DFT results

Task: estimate the LDA result for Lu-doped rutile TiO2 with 1 Lu replacing Ti and 1 interstitial H per 16 formula units (most stable of the configurations tested, unstressed P1 structure, axes as in ideal rutile with a ≤ b) (remark: not checked against measurements; the rutile cell can't hold a distortion that may lower it; undoped rutile TiO2 comes out much too soft; includes local shifts around the defects).
Answer: mean Ti polar displacement along the a axis 0.016 Å, average polar displacement of Ti along b 0.009 Å and polar displacement parallel to c averaged over titanium sites 0.015 Å

Task: estimate the HSE06-D3(BJ)//r²SCAN+rVV10 result for the etch step (*Si)2(*SiCl)SiCl + CF3(g) → (*Si)2SiCl(CF3) + *SiCl• (CF3• breaking the Si-Si dimer bond) on Si(100)(2×1) with two Cl atoms per dimer (one on each Si) (computational cell spanning 1.18 nm² in the surface plane) (remark: not checked against measurements).
Answer: reactant adsorption energy (negative if bound) -0.14 eV and reaction energy from separated reactants to product -0.17 eV

Q: What does r2SCAN give for InAlP2 (P-4m2) with Se on 1.56% of the P sites (3.4×10²⁰ cm⁻³) (ordered alloy, periodic array of neutral dopants, at the undoped r2SCAN lattice, no spin-orbit coupling) (remark: not checked against measurements; the sampled k-points may miss some valleys)?
A: The EF relative to the CB edge (undoped host, equal number of excess electrons, jellium countercharge) is 0.182 eV.

Task: estimate the ωB97M-V//ωB97X-D3(BJ) result for the gas-phase abstraction WO2Cl2 + GeH3 → WO2Cl + GeH3Cl (remark: this method missed its lab check on activation energies; the saddle lies below the separated products; strong spin-orbit coupling is left out).
Answer: enthalpy of the doublet transition state relative to the separated reactants at 298 K 10.5 kJ/mol

Task: estimate the LAK on r²SCAN geometries result for an O atom (bonded to 4 In; 2.92 Å from the defect) at interstitial H (charge +1; as a hydroxyl; nearest metals In at 2.6 Å, In at 2.8 Å, In at 2.8 Å, Ga at 3.3 Å and In at 3.6 Å) in amorphous In-Ga oxide (In:Ga = 2:1) (remark: such values missed their lab check; a learned potential made the glass).
Answer: oxygen-17 quadrupolar coupling C_Q 1.33 MHz

Task: estimate the r2SCAN result for He trapped at a vacancy of Al in TiAl (space group P4/mmm) (He next to 5 Ti and 7 Al, one Ti atom moved from its own site to a site of Al) (remark: run without spin, though r2SCAN would give the crystal moments).
Answer: energy quantum of the softest of the three localised helium vibrations with the host held fixed 34 meV, He vibrational energy ħω (middle of three modes, frozen host lattice) 41 meV and highest of the three localised-mode energies of helium (frozen host) 49 meV

Task: estimate the RPBE//rev-vdW-DF2 result for the reaction CHCOH* → CHCO* + H* on Rh(100).
Answer: activation energy from the adsorbed reactant 1.14 eV and transition-state energy relative to the gas-phase reactant -1.95 eV

Q: What does r²SCAN+rVV10 give for 2H-WS2 (P63/mmc) with F on 6.25% of the S sites (2.3×10²¹ cm⁻³) (bulk layered crystal, periodic array of neutral dopants, at the undoped r2SCAN+rVV10 lattice, site symmetry m) (remark: not checked against measurements; another form is close in energy, and other methods may prefer it)?
A: The ⟨Δa/a⟩ expected on full cell relaxation is -0.279 %, the fractional change in the c lattice constant if the supercell were relaxed is -0.304 %, the lattice strain perpendicular to the c axis upon cell relaxation is -0.266 %, the dopant lattice expansion coefficient β = (Δa/a)/N is -1.21 Å³ and the computed bandgap variation arising from impurity-induced lattice strain alone is -0.013 eV.

Task: estimate the PBEsol result for the band of the rock of NH2 bonded to Si (3 modes per cell) at the reacting site before the step N-H* + RuCp2 → N-Ru(C5H5)* + CpH on NH2/NH-terminated β-Si3N4(0001) (6.0 NH2 nm⁻², 6.0 NH nm⁻²) (cell covering 1.5 square nanometres) (remark: not checked against measurements).
Answer: IR intensity per cell with the field normal to the surface 1.7 km/mol

Task: estimate the r²SCAN+rVV10//rev-vdW-DF2 result for the decomposition Si3H8* → SiH3SiH2* + SiH3* on Si/Ti-terminated C54-structured TiSi2(131) (axes a < b < c) (remark: the same calculation in rev-vdW-DF2 missed its lab check; it probably has a faster way to split; only an estimate, as no saddle converged).
Answer: activation energy from the adsorbed reactant 0.26 eV and transition-state energy relative to the gas-phase reactant -2.18 eV

Task: estimate the PBEsol on r²SCAN geometries result for Rh impurity in NbAl3 (space group I4/mmm) (chemical potentials bounded by the elemental phases or spontaneous vacancy formation, competing compounds not considered) (remark: the same calculation in r2SCAN missed its lab check).
Answer: equilibrium activation energy for diffusion by the Al vacancy mechanism, relative to its most stable site (Nb-rich limit) 3.70 eV and Al-rich equilibrium activation enthalpy of diffusion via V_Al, with its most stable site as the zero of energy 5.84 eV

Task: estimate the LAK on r²SCAN geometries result for an O atom (bonded to 1 In, 1 Ga and 1 Zn; 2.92 Å from the defect) at an O vacancy holding two H (charge +2; as one H on metal and a hydroxyl; the missing O was bonded to 2 Ga and 1 Zn; nearest metals Ga at 1.7 Å, Zn at 2.1 Å, Ga at 2.9 Å, Ga at 3.1 Å and Zn at 3.3 Å) in amorphous In-Ga-Zn oxide (In:Ga:Zn = 1:2:1) (remark: such values missed their lab check; a learned potential made the glass; includes a lasting rearrangement of the glass).
Answer: oxygen-17 quadrupolar coupling C_Q 4.90 MHz

Q: What does r²SCAN+rVV10 give for the etch step *Zr + *NH2 + HCl(g) → *Zr-Cl + NH3(g) (HCl turning NH2 into NH3; once the site has reacted with 2 HCl) on clean ZrN(100) surface (simulation cell with a 1.36 nm² cross-section parallel to the surface) (remark: the saddle covers only a later part of the step)?
A: The r(Zr-Cl) at the TS, bond formed is 2.79 Å, the r(N-H) at the TS, bond formed is 1.97 Å, the Cl-H separation at the saddle point (bond broken in the reaction) is 1.33 Å, the N-Zr interatomic distance at the saddle point, shorter of two bonds the reaction breaks is 2.34 Å, the r‡(N-Zr), longer of two cleaved bonds is 2.38 Å and the lower bound on the imaginary-mode wavenumber of the transition state is 60 cm⁻¹.

Q: What does HISS give for a Si dangling bond with C, C, N back bonds plus an extra Br, near the interface of nitrided SiO2 and 4H-SiC(11-20) (0.7 Å deep in the 4H-SiC, measured from interface 2) (remark: one site in one model; shallow levels aren't counted; a lower structure may be missing)?
A: The thermodynamically stable charge state over the entire 4H-SiC band gap is 0.00 e.

Task: estimate the DD-r²SCAN result for Pt on Ti's site in rutile TiO2 (space group P42/mnm) (net spin 1 μB at charge -1 and 0 μB at charge -2) (remark: the spin is unsure; depends on the cell's size; such values missed their lab check).
Answer: vertical photoionisation energy for electron release from charge state -2 0.76 eV

Q: What does r²SCAN on r²SCAN+rVV10 geometries give for an O atom (bonded to C and Si; one of 2 alike) of intact adsorbed Si(OEt)4 on clean GaAs(110) surface (areal coverage of 0.74 per square nanometer)?
A: The Bader charge on O in the ground state is -1.41 e, the final-state Bader charge of O, including the core-hole charge is -0.80 e and the Bader electrons gained by the adsorbate upon core-hole creation (overestimates the charge transfer) is 0.14.